Task: estimate the PBEsol result for the (010) surface of NbMo (space group Cmmm) (11.4 Å film).
Answer: work function Φ 4.59 eV

Task: estimate the PBE result for a neutral Li interstitial in CoGa2O4 (space group Fd-3m) (28-atom cell).
Answer: total spin moment per cell 0.925 μ_B and largest on-site spin moment 2.514 μ_B